Calculated properties

- Pca2_1 Hf0.5Zr0.5O2 (011) slab in vacuum (8 cation layers), polar axis c, Hf and Zr in alternate planes, with 1 × (O added as a peroxide) on each face per 37 Å² cell, faces named by its polarization as cut: r²SCAN+rVV10 (remark: not checked against measurements; the film left that phase as it relaxed, and what it became depends on the search) cation layer 1–2 spacing (numbering from the +P face) 1.149 Å, cation layer 2–3 spacing (numbering from the +P face) 2.501 Å, cation layer 3–4 spacing (numbering from the +P face) 1.273 Å, cation layer 4–5 spacing (numbering from the +P face) 2.408 Å, cation layer 5–6 spacing (numbering from the +P face) 1.273 Å, cation layer 6–7 spacing (numbering from the +P face) 2.501 Å